DFT results

According to DFT (PBEsol), Sr₂ZrSnO₆ (space group I4/m, tetragonal) ((100) in-plane biaxial strain of +0.75%) (remark: doubtful) has a hole eff. mass (directional harmonic avg.) of 2.442 m₀.
At the SevenNet-0 (machine-learned potential) level, PbCaZrTiO₆ (space group F-43m, cubic) shows a ΔHf of -2.73 eV atom⁻¹.
At the MACE-MPA-0 (machine-learned potential) level, Cd₂CrMoO₈ (space group I-4m2, tetragonal) (remark: without LO-TO splitting) shows a highest Γ-point phonon frequency of 908 cm⁻¹.
According to DFT (PBEsol), VWO5 (space group I4mm) (on the lattice of ZrWO5) has a density of states within about 0.2 eV of the Fermi energy of 0.377 states/eV per atom, a spin polarization around the Fermi energy of 84.40 % and a maximum spin magnetic moment on a single atom of 0.895 Bohr magnetons.
According to MACE-MPA-0 (machine-learned potential), Li2MnV3O8 (space group P63mc) (remark: without LO-TO splitting) has a highest Γ-point phonon frequency of 648 cm⁻¹.
According to HSEsol, MoReTe₄ (space group P-6m2, hexagonal) (under 1.5 GPa pressure) has a net magnetization of 0.17 μ_B/atom.
At the DFT (PBEsol) level, LiPF₆ (space group R-3, rhombohedral) ((0001) in-plane biaxial strain of +1%) shows a cell volume per atom of 10.7 A^3/atom.
At the DFT (PBEsol) level, MnFeCo₆ (space group P4/mmm, tetragonal) ((110) in-plane biaxial strain of +0.8%) (remark: doubtful) shows a net magnetization of 0.93 μ_B/atom.